According to r2SCAN+rVV10, a single Mo adatom on monolayer MoS2 (remark: functionals disagree on its spin) has a d_min(adatom–S) at the lowest-energy adsorption site of 2.52 angstrom, a height h at the preferred adsorption site, above the top atom of the clean surface of 1.72 angstrom, a Bader charge at the most stable site of 0.66 e and a magnitude of the Hirshfeld atomic spin population N↑ − N↓ of the adatom at the minimum-energy site of 4.37 μB.